Relaxed structures from a DFT study of a Ga vacancy near the interface of Al2O3 on Ga-terminated GaAs(001)

They can include metastable forms and reference structures, such as a clean host or a free molecule. Learned potentials proposed many of the starting structures, and made any amorphous part.

A periodic cell (Al56As48Ga55H2O95, charge -1), relaxed in r2SCAN:
256
Lattice="11.3358 0 0 0 11.3358 0 -0.0466 0.1965 31.2178" pbc="T T T"
Ga 8.67 8.698 0.16
Ga 2.582 8.823 0.229
Ga 8.165 2.755 0.273
O 1.725 4.093 0.266
Ga 5.794 5.521 0.324
Ga 0.137 11.257 0.304
Ga 5.276 0.48 0.499
Ga 2.865 2.91 0.989
As 9.819 4.303 1.375
As 1.262 7.161 1.464
As 7.066 7.278 1.482
As 4.106 10.063 1.695
As 9.898 10.067 1.729
As 1.335 1.336 1.905
As 6.967 1.472 1.88
As 4.368 4.457 1.948
Ga 8.46 5.749 2.906
Ga 11.22 2.974 2.977
Ga 2.69 5.855 3.028
Ga 11.298 8.541 3.04
Ga 5.611 8.619 2.993
Ga 8.453 0.052 3.189
Ga 5.699 2.981 3.325
Ga 2.787 11.351 3.284
As 1.322 4.359 4.429
As 9.847 7.133 4.426
As 4.157 7.247 4.441
As 9.844 1.577 4.49
As 6.997 9.971 4.515
As 4.199 1.518 4.594
As 7.132 4.449 4.555
As 1.326 9.928 4.566
Ga 11.261 0.108 5.882
Ga 2.731 2.958 5.914
Ga 5.58 5.825 5.867
Ga 11.258 5.753 5.888
Ga 8.44 8.545 5.887
Ga 5.623 0.092 5.968
Ga 8.471 2.966 5.961
Ga 2.783 8.587 5.97
As 1.33 1.511 7.316
As 7.035 1.54 7.342
As 4.173 4.394 7.279
As 1.338 7.16 7.327
As 6.995 7.187 7.326
As 9.853 10.008 7.274
As 9.873 4.362 7.366
As 4.188 10.025 7.364
Ga 8.474 0.095 8.711
Ga 5.584 2.986 8.714
Ga 2.752 5.756 8.744
Ga 11.266 8.61 8.729
Ga 2.76 0.117 8.758
Ga 11.256 2.903 8.762
Ga 8.403 5.766 8.75
Ga 5.612 8.615 8.77
As 4.165 1.586 10.12
As 1.335 4.324 10.135
As 4.158 7.194 10.144
As 9.818 7.209 10.126
As 7.073 10.039 10.124
As 9.85 1.48 10.182
As 7 4.352 10.178
As 1.341 10.022 10.167
Ga 5.688 0.212 11.445
Ga 11.195 5.723 11.494
Ga 11.282 0.085 11.635
Ga 2.716 2.932 11.6
Ga 8.405 2.887 11.599
Ga 5.564 5.801 11.573
Ga 2.757 8.6 11.596
Ga 8.454 8.631 11.602
As 4.297 10.14 12.795
As 9.84 4.312 12.946
As 1.258 7.1 12.917
As 6.996 1.497 13.045
As 4.135 4.371 12.96
As 6.994 7.226 12.963
As 1.315 1.534 13.065
As 9.875 10.011 13.077
Ga 2.931 0.146 14.291
Ga 8.282 5.617 14.303
Ga 5.676 8.812 14.316
Ga 5.562 3.014 14.405
Ga 2.659 5.706 14.389
Ga 11.176 8.409 14.448
Ga 8.522 0.163 14.523
Ga 11.143 2.921 14.531
As 3.776 7.699 15.418
As 1.969 9.487 15.437
As 6.697 4.601 15.791
As 9.72 6.914 15.786
As 4.139 1.589 15.884
As 9.909 1.46 16.02
As 1.338 4.294 15.951
As 7.138 9.999 15.956
Ga 8.117 2.936 16.798
Ga 5.805 0.331 17.156
Ga 0.097 5.932 17.311
Ga 8.194 8.061 17.294
Ga 2.453 2.63 17.515
Ga 4.788 6.964 17.469
Ga 1.724 10.55 17.518
O 0.71 7.565 17.804
O 6.884 1.748 17.866
H 4.398 5.521 17.852
O 6.635 7.354 17.977
O 1.633 1.05 18.184
O 8.592 3.654 18.449
O 0.046 10.35 18.36
O 4.809 11.017 18.618
Al 11.118 8.658 18.734
O 4.478 8.178 18.827
O 9.383 8.157 18.817
O 11.206 4.971 18.908
O 2.885 3.729 18.986
O 2.298 10.138 19.304
Al 7.497 2.406 19.444
Al 9.935 3.831 19.657
Al 6.056 7.684 19.721
Al 3.896 9.564 19.737
Al 1.012 11.403 19.67
Al 5.244 0.553 20.038
Al 4.341 3.699 20.126
O 6.255 3.729 20.058
Al 1.337 4.676 20.066
O 6.935 0.669 20.306
O 9.089 2.26 20.282
O 0.351 3.066 20.337
O 1.94 6.475 20.283
O 7.551 6.899 20.379
O 5.233 6.189 20.513
O 4.35 1.98 20.648
Al 9.034 7.731 20.559
O 11.286 8.516 20.557
O 6.173 9.278 20.594
O 10.838 11.274 20.736
Al 7.078 5.24 20.788
O 8.987 4.824 20.881
Al 3.567 6.626 20.995
O 1.802 0.839 21.155
O 3.751 8.411 21.203
O 8.797 9.361 21.206
O 4.289 10.85 21.166
O 3.243 4.578 21.25
Al 7.392 10.49 21.283
Al 9.717 1.14 21.371
Al 0.623 7.006 21.392
O 0.314 5.221 21.63
Al 10.471 9.778 21.594
Al 3.421 0.97 21.791
Al 0.91 2.242 21.752
O 9.937 7.091 22.061
Al 5.014 9.274 22.224
O 8.563 0.27 22.272
Al 9.968 5.221 22.369
O 10.76 1.827 22.647
O 6.802 5.199 22.556
O 2.133 2.825 22.872
O 3.538 6.483 22.902
O 6.471 10.343 22.905
Al 3.009 4.499 23.028
O 1.07 7.654 23.002
O 6.028 7.874 23.044
O 6.682 2.101 23.276
Al 5.413 6.17 23.285
O 10.817 9.728 23.316
O 3.999 0.807 23.447
O 9.036 3.83 23.356
Al 7.249 3.784 23.52
O 4.658 4.337 23.614
O 3.718 9.389 23.62
Al 7.659 0.351 23.794
Al 10.671 7.571 23.818
Al 2.679 7.874 23.75
Al 9.857 2.444 24.043
O 10.656 5.785 24.02
Al 7.129 8.877 24.08
O 1.516 0.725 24.31
Al 5.331 1.616 24.268
Al 0.396 10.711 24.487
Al 3.084 10.879 24.488
Al 1.569 2.612 24.643
O 2.065 4.476 24.592
O 8.259 10.185 24.587
O 8.795 7.798 24.68
O 8.767 1.392 24.883
O 11.178 3.079 24.996
O 5.298 6.274 25.054
O 1.759 9.735 25.062
O 6.422 0.51 25.239
O 6.816 4.189 25.174
Al 5.004 4.449 25.39
Al 10.888 4.801 25.412
O 4.662 2.639 25.511
O 2.35 7.198 25.462
Al 9.503 9.371 25.498
O 11.039 8.159 25.559
O 6.117 8.955 25.629
O 10.609 10.781 25.832
Al 2.269 5.484 26.037
O 3.995 11.392 25.958
Al 1.351 8.47 26.222
O 9.402 5.121 26.345
Al 5.851 7.323 26.318
Al 7.794 1.159 26.446
O 2.046 2.323 26.408
Al 5.658 10.521 26.382
Al 8.967 7.093 26.496
Al 3.712 1.727 26.619
Al 7.606 4.566 26.714
O 3.78 4.87 26.665
O 0.641 5.248 26.755
O 7.341 6.498 26.804
O 7.935 2.788 27.073
O 8.887 8.906 27.094
O 4.623 7.23 27.582
Al 10.544 11.088 27.558
O 6.685 11.495 27.636
O 9.082 0.684 27.827
Al 0.875 2.3 27.79
O 6.077 4.525 27.827
O 2.099 9.006 27.762
O 4.845 9.835 27.863
O 0.71 0.554 28.024
O 10.69 3.164 28.009
O 9.95 6.915 27.996
Al 10.42 5.179 28.104
O 4.37 1.685 28.231
Al 4.54 5.535 28.27
Al 3.76 8.533 28.393
Al 9.031 2.665 28.456
O 11.018 9.697 28.511
O 8.663 4.521 28.788
Al 9.665 8.546 28.759
Al 4.856 11.318 28.777
Al 1.436 10.351 28.911
O 1.868 2.834 29.144
O 3.084 5.357 29.158
Al 7.709 11.46 29.231
Al 6.983 4.879 29.306
O 3.038 11.292 29.292
Al 3.152 1.718 29.543
O 0.129 5.361 29.58
O 5.724 6.07 29.732
O 8.433 9.841 29.713
Al 1.734 4.576 29.807
O 8.298 1.852 29.898
O 3.527 8.466 30.073
O 6.025 11.453 30.1
H 10.782 0.957 30.384
O 9.79 7.725 30.467
O 1.183 10.144 30.697
O 6.9 4.231 30.935
O 3.95 1.978 31.066
Ga 10.869 6.264 31.135

A periodic cell (Al56As48Ga55H2O95, charge +1), relaxed in r2SCAN:
256
Lattice="11.3358 0 0 0 11.3358 0 -0.0466 0.1965 31.2178" pbc="T T T"
Ga 8.665 8.685 0.148
O 1.733 4.087 0.246
Ga 2.583 8.821 0.239
Ga 8.162 2.736 0.272
Ga 5.788 5.501 0.323
Ga 0.129 11.25 0.304
Ga 5.266 0.469 0.501
Ga 2.851 2.899 0.986
As 9.798 4.301 1.395
As 1.243 7.164 1.481
As 7.042 7.275 1.486
As 4.078 10.069 1.727
As 9.871 10.068 1.73
As 1.307 1.343 1.917
As 6.943 1.475 1.893
As 4.347 4.453 1.954
Ga 8.425 5.751 2.92
Ga 11.19 2.973 2.998
Ga 2.665 5.848 3.038
Ga 5.58 8.61 3.009
Ga 11.259 8.545 3.051
Ga 8.42 0.046 3.198
Ga 2.74 0.024 3.309
Ga 5.665 2.982 3.34
As 9.799 1.577 4.517
As 1.284 4.368 4.459
As 9.8 7.147 4.456
As 4.117 7.24 4.473
As 6.955 9.975 4.541
As 4.152 1.531 4.625
As 7.086 4.456 4.587
As 1.262 9.945 4.601
Ga 11.187 0.116 5.934
Ga 2.679 2.969 5.949
Ga 5.53 5.819 5.913
Ga 11.212 5.766 5.905
Ga 8.384 8.552 5.922
Ga 5.569 0.093 5.986
Ga 8.416 2.964 5.981
Ga 2.726 8.591 5.976
As 1.268 1.528 7.369
As 6.965 1.549 7.38
As 4.111 4.396 7.353
As 9.813 4.376 7.387
As 1.276 7.186 7.364
As 6.933 7.203 7.384
As 4.121 10.028 7.387
As 9.754 10.03 7.354
Ga 2.693 0.11 8.781
Ga 8.336 0.104 8.797
Ga 11.181 2.933 8.79
Ga 5.509 2.956 8.773
Ga 2.692 5.802 8.783
Ga 8.347 5.765 8.775
Ga 5.522 8.627 8.81
Ga 11.198 8.634 8.762
As 4.098 1.525 10.202
As 9.757 1.509 10.218
As 1.271 4.367 10.17
As 6.92 4.366 10.215
As 4.077 7.241 10.238
As 9.748 7.23 10.17
As 1.275 10.038 10.226
As 6.868 10.085 10.254
Ga 11.163 5.783 11.534
Ga 11.23 0.155 11.636
Ga 2.652 2.929 11.567
Ga 8.292 2.889 11.62
Ga 5.507 5.821 11.61
Ga 8.308 8.635 11.574
Ga 5.414 0.127 11.742
Ga 2.697 8.68 11.701
As 4.069 4.347 12.939
As 9.742 4.371 12.925
As 1.269 7.147 13.041
As 6.873 7.302 13.04
As 9.738 10.065 13.016
As 6.89 1.511 13.135
As 1.26 1.605 13.065
As 3.935 10.139 13.28
Ga 10.839 8.297 14.189
Ga 8.292 5.746 14.261
Ga 5.394 2.987 14.442
Ga 11.104 3.015 14.413
Ga 2.645 5.62 14.417
Ga 8.359 11.419 14.538
Ga 5.487 8.712 14.56
Ga 2.388 0.233 14.795
As 6.871 4.461 15.69
As 9.87 1.481 15.844
As 4.079 7.054 15.76
As 1.264 4.303 15.948
As 9.697 6.993 15.852
As 4.05 1.668 16.009
As 7.034 10.005 16.081
Ga 0.596 0.189 16.662
Ga 8.174 2.861 16.909
As 2.735 8.575 17.147
Ga 5.695 0.373 17.246
Ga 5.675 5.951 17.24
Ga 0.138 6.016 17.273
Ga 8.295 8.223 17.398
Ga 2.424 2.764 17.574
O 1.08 7.688 17.726
O 6.893 1.764 17.899
O 6.68 7.395 18.035
O 1.376 1.277 18.086
O 11.274 10.489 18.057
H 4.976 5.017 18.281
O 8.626 3.748 18.431
O 3.83 8.381 18.473
O 9.659 8.2 18.727
O 4.642 11.054 18.664
Al 0.183 8.893 18.778
O 11.199 5.174 18.901
O 2.824 3.823 19.066
Al 1.001 0.133 19.469
Al 7.46 2.356 19.525
O 1.861 9.918 19.493
Al 9.96 3.844 19.632
Al 6.302 7.663 19.801
Al 3.574 9.615 19.783
Al 1.317 4.747 19.997
Al 5.188 0.497 20.105
Al 4.433 3.717 20.108
O 6.349 3.736 20.118
O 9.107 2.22 20.182
O 0.303 3.146 20.201
O 6.896 0.652 20.3
O 1.994 6.478 20.306
O 7.799 6.88 20.343
O 5.357 6.307 20.438
Al 9.306 7.753 20.489
O 6.237 9.288 20.504
O 4.381 2.003 20.633
O 11.273 8.457 20.554
O 10.853 11.264 20.597
Al 7.246 5.234 20.819
O 1.812 0.968 20.936
O 9.076 4.759 20.916
Al 3.662 6.584 21
O 3.85 8.38 21.078
O 8.873 9.348 21.156
O 4.152 10.846 21.172
Al 9.765 1.131 21.291
O 3.505 4.665 21.272
Al 7.457 10.471 21.25
Al 0.675 6.972 21.451
Al 0.924 2.331 21.612
Al 10.535 9.823 21.57
O 0.422 5.158 21.652
Al 3.342 1.106 21.812
O 10.059 7.031 22.064
O 8.617 0.27 22.214
Al 5.038 9.275 22.176
Al 10.054 5.173 22.401
O 10.806 1.875 22.534
O 6.877 5.224 22.556
O 2.251 2.772 22.732
O 6.502 10.341 22.836
O 3.62 6.513 22.905
Al 3.137 4.487 23.011
O 1.129 7.644 23.026
O 6.079 7.877 22.997
O 6.743 2.101 23.269
Al 5.484 6.176 23.32
O 10.911 9.786 23.264
O 4.058 0.817 23.415
O 9.086 3.82 23.366
Al 7.292 3.79 23.533
O 4.762 4.349 23.641
O 3.763 9.367 23.563
Al 7.72 0.342 23.76
Al 10.724 7.517 23.843
Al 2.732 7.865 23.784
Al 9.914 2.41 23.991
O 10.743 5.737 24.032
Al 7.165 8.865 24.056
O 1.585 0.709 24.232
Al 5.393 1.598 24.264
Al 3.16 10.867 24.446
O 2.154 4.411 24.531
O 8.328 10.15 24.502
Al 0.472 10.695 24.48
Al 1.639 2.577 24.589
O 8.87 7.765 24.667
O 8.836 1.36 24.848
O 11.245 3.037 24.934
O 5.363 6.288 25.075
O 1.843 9.721 25.054
O 6.494 0.479 25.211
O 6.887 4.205 25.182
Al 5.084 4.443 25.428
Al 10.913 4.737 25.423
O 4.739 2.627 25.512
O 2.391 7.169 25.464
O 11.105 8.172 25.535
Al 9.555 9.363 25.475
O 6.172 8.953 25.614
O 10.667 10.773 25.812
O 4.062 11.385 25.919
Al 2.307 5.437 25.999
Al 1.409 8.462 26.224
O 9.445 5.109 26.344
Al 5.906 7.332 26.346
Al 7.847 1.142 26.428
O 2.089 2.291 26.365
Al 5.706 10.514 26.383
Al 9.008 7.087 26.493
Al 3.762 1.715 26.602
O 3.814 4.855 26.649
Al 7.66 4.558 26.738
O 0.696 5.185 26.725
O 7.39 6.5 26.829
O 7.97 2.769 27.052
O 8.931 8.905 27.068
Al 10.584 11.081 27.543
O 4.657 7.23 27.585
O 6.728 11.485 27.621
O 9.124 0.679 27.81
Al 0.909 2.297 27.756
O 6.092 4.521 27.803
O 2.13 9 27.767
O 4.869 9.828 27.854
O 0.746 0.551 28.01
O 10.714 3.154 27.985
O 10.002 6.914 27.98
Al 10.433 5.165 28.103
O 4.389 1.662 28.225
Al 4.546 5.533 28.262
Al 9.059 2.635 28.442
Al 3.787 8.525 28.406
O 11.044 9.695 28.509
O 8.662 4.509 28.755
Al 9.693 8.542 28.752
Al 4.857 11.298 28.787
Al 1.456 10.346 28.917
O 1.896 2.839 29.111
O 3.073 5.382 29.125
Al 7.72 11.448 29.227
Al 6.983 4.86 29.298
O 3.053 11.282 29.3
Al 3.164 1.714 29.532
O 0.126 5.344 29.583
O 5.717 6.041 29.73
O 8.445 9.828 29.699
Al 1.743 4.576 29.787
O 8.311 1.839 29.89
O 3.549 8.481 30.089
O 6.032 11.442 30.103
H 10.784 0.948 30.377
O 9.79 7.712 30.461
O 1.188 10.144 30.706
O 6.908 4.219 30.93
O 3.941 1.969 31.068
Ga 10.868 6.251 31.137

A periodic cell (Al56As48Ga55H2O95, charge +1), relaxed in r2SCAN:
256
Lattice="11.3358 0 0 0 11.3358 0 -0.0466 0.1965 31.2178" pbc="T T T"
Ga 8.673 8.697 0.172
Ga 2.576 8.817 0.246
Ga 8.167 2.742 0.269
O 1.747 4.092 0.255
Ga 5.797 5.501 0.332
Ga 0.135 11.252 0.323
Ga 5.272 0.47 0.503
Ga 2.871 2.906 0.991
As 9.823 4.286 1.392
As 1.27 7.145 1.484
As 7.073 7.261 1.489
As 4.112 10.048 1.714
As 9.904 10.055 1.75
As 1.347 1.33 1.918
As 6.975 1.455 1.885
As 4.379 4.439 1.967
Ga 8.47 5.737 2.921
Ga 11.233 2.96 2.998
Ga 5.625 8.6 3.01
Ga 2.707 5.839 3.05
Ga 11.309 8.53 3.059
Ga 8.463 0.04 3.208
Ga 5.714 2.964 3.339
Ga 2.795 11.344 3.301
As 9.865 1.556 4.519
As 1.344 4.34 4.46
As 9.864 7.118 4.451
As 4.188 7.217 4.475
As 7.016 9.95 4.542
As 4.218 1.502 4.618
As 7.151 4.429 4.578
As 1.339 9.919 4.593
Ga 11.279 0.093 5.924
Ga 2.756 2.938 5.946
Ga 11.285 5.743 5.905
Ga 5.613 5.793 5.913
Ga 8.467 8.529 5.917
Ga 5.643 0.074 5.985
Ga 8.494 2.95 5.98
Ga 2.812 8.575 5.977
As 4.213 4.346 7.34
As 1.381 7.147 7.347
As 9.878 9.987 7.332
As 1.363 1.491 7.371
As 7.063 1.518 7.368
As 9.904 4.346 7.388
As 7.035 7.167 7.376
As 4.213 10.006 7.39
Ga 2.793 0.081 8.8
Ga 8.479 0.079 8.75
Ga 5.619 2.915 8.777
Ga 11.284 2.903 8.79
Ga 8.458 5.742 8.785
Ga 2.801 5.752 8.758
Ga -0.005 8.597 8.757
Ga 5.64 8.605 8.793
As 4.237 1.467 10.222
As 9.877 1.468 10.21
As 1.389 4.327 10.162
As 7.033 4.327 10.214
As 4.19 7.194 10.186
As 9.903 7.186 10.162
As 1.395 9.992 10.246
As 7.074 10.029 10.184
Ga 2.768 2.889 11.557
Ga 8.423 2.854 11.615
Ga 11.309 5.749 11.553
Ga 5.652 5.84 11.577
Ga 8.51 8.622 11.567
Ga 11.314 0.088 11.652
Ga 2.845 8.598 11.687
Ga 5.66 11.369 11.665
As 4.203 4.348 12.928
As 9.903 4.298 12.927
As 7.072 7.273 12.958
As 1.414 1.512 13.061
As 7.01 1.483 13.118
As 1.341 7.168 13.077
As 9.905 9.99 13.065
As 4.329 9.925 13.155
Ga 2.512 5.409 14.247
Ga 8.413 5.698 14.208
Ga 2.907 0.108 14.438
Ga 5.52 2.979 14.434
Ga 11.287 2.964 14.424
Ga 8.483 11.376 14.492
Ga 11.254 8.562 14.558
Ga 5.706 8.451 14.689
As 6.815 4.614 15.649
As 9.86 1.575 15.83
As 9.712 7.022 15.792
As 1.573 9.943 15.796
As 4.117 1.641 15.96
As 1.306 4.328 16.027
As 7.141 10.047 16.065
Ga 5.424 6.674 16.429
Ga 8.145 3.037 16.858
Ga 0.23 0.229 16.967
H 4.094 6.046 16.983
Ga 5.83 0.44 17.201
Ga -0.009 6.008 17.322
Ga 8.148 8.122 17.315
Ga 2.448 2.702 17.593
O 6.985 1.834 17.846
O 6.596 7.245 17.859
O 0.529 7.718 17.887
As 2.606 8.511 17.947
O 1.347 1.214 18.195
O 11.175 10.458 18.449
O 8.681 3.74 18.454
O 4.422 8.531 18.517
O 4.796 11.322 18.694
Al 10.886 8.774 18.828
O 11.236 5.052 18.901
O 9.232 8.124 18.902
O 2.901 3.895 18.956
O 2.389 9.908 19.195
Al 7.551 2.456 19.454
Al 5.804 7.582 19.478
Al 1.095 11.295 19.561
Al 10.022 3.873 19.664
Al 4.232 9.824 19.764
O 6.344 3.792 20.012
Al 5.209 0.888 20.12
Al 4.357 4.068 20.105
Al 1.356 4.775 20.113
O 4.829 6.028 20.074
O 1.861 6.654 20.239
O 6.92 0.816 20.305
O 9.145 2.307 20.264
O 0.364 3.171 20.341
O 6.099 9.365 20.35
O 7.268 6.884 20.374
Al 8.772 7.722 20.623
O 11.253 8.638 20.581
O 4.324 2.281 20.749
O 9.026 4.9 20.849
Al 7.228 5.167 20.777
O 10.878 11.291 20.79
O 1.856 0.849 20.997
Al 3.45 6.696 21.011
O 3.943 8.429 21.056
O 8.688 9.386 21.189
Al 7.308 10.55 21.197
O 4.302 11.055 21.164
O 3.022 4.686 21.264
Al 9.723 1.151 21.352
Al 0.537 7.111 21.372
O 0.277 5.332 21.603
Al 10.362 9.825 21.627
Al 0.895 2.193 21.659
Al 3.374 1.191 21.846
O 9.829 7.14 22.042
O 8.545 0.281 22.224
Al 5.021 9.259 22.266
Al 9.972 5.271 22.38
O 6.722 5.19 22.487
O 10.76 1.868 22.61
O 2.171 2.718 22.803
O 6.447 10.337 22.828
O 3.545 6.591 22.874
Al 2.954 4.466 23.024
O 1.027 7.692 22.988
O 6.05 7.87 23.016
O 6.652 2.11 23.258
O 9.002 3.857 23.3
Al 5.374 6.189 23.32
O 10.738 9.695 23.343
O 3.981 0.829 23.466
Al 7.212 3.794 23.499
O 4.603 4.39 23.603
O 3.692 9.395 23.557
Al 7.65 0.353 23.763
Al 10.625 7.617 23.83
Al 2.613 7.916 23.793
Al 9.828 2.465 24.001
O 10.632 5.819 24.008
Al 7.147 8.851 24.088
O 1.481 0.683 24.277
Al 5.326 1.605 24.284
O 2.011 4.433 24.546
Al 0.374 10.664 24.489
Al 3.072 10.882 24.461
Al 1.526 2.563 24.621
O 8.244 10.189 24.555
O 8.764 7.808 24.676
O 8.754 1.396 24.837
O 11.147 3.087 24.955
O 1.759 9.672 25.011
O 6.799 4.218 25.144
O 5.282 6.292 25.067
O 6.418 0.494 25.213
Al 4.99 4.454 25.399
Al 10.856 4.808 25.396
O 4.658 2.646 25.506
O 2.306 7.171 25.457
Al 9.472 9.386 25.512
O 11.009 8.166 25.569
O 6.101 8.956 25.608
O 10.602 10.777 25.837
O 3.981 11.385 25.937
Al 2.231 5.451 26.017
Al 1.322 8.451 26.241
O 9.375 5.134 26.319
Al 5.84 7.335 26.337
Al 7.792 1.148 26.428
O 2.018 2.3 26.376
Al 5.648 10.52 26.383
Al 8.949 7.093 26.51
Al 3.696 1.723 26.608
O 3.744 4.86 26.637
Al 7.591 4.568 26.708
O 0.613 5.235 26.731
O 7.323 6.503 26.808
O 7.917 2.783 27.033
O 8.861 8.904 27.097
O 4.602 7.229 27.579
Al 10.539 11.09 27.567
O 6.689 11.483 27.612
O 9.078 0.691 27.803
Al 0.858 2.297 27.785
O 6.039 4.523 27.791
O 2.084 9.009 27.755
O 4.826 9.832 27.853
O 0.703 0.552 28.028
O 10.67 3.163 27.989
O 9.937 6.912 27.997
Al 10.393 5.171 28.107
O 4.347 1.667 28.22
Al 4.499 5.535 28.261
Al 9.008 2.653 28.429
Al 3.74 8.528 28.396
O 11.006 9.691 28.508
O 8.619 4.514 28.739
Al 9.651 8.544 28.773
Al 4.818 11.301 28.789
Al 1.422 10.344 28.928
O 1.862 2.838 29.125
O 3.011 5.394 29.096
Al 7.689 11.452 29.228
Al 6.941 4.85 29.289
O 3.017 11.287 29.303
Al 3.136 1.717 29.544
O 0.092 5.339 29.588
O 5.67 6.022 29.732
O 8.428 9.839 29.716
Al 1.71 4.578 29.798
O 8.281 1.847 29.878
O 3.514 8.482 30.074
O 6.008 11.444 30.09
H 10.778 0.954 30.404
O 9.788 7.722 30.475
O 1.17 10.131 30.711
O 6.907 4.222 30.926
O 3.949 1.97 31.061
Ga 10.86 6.257 31.149
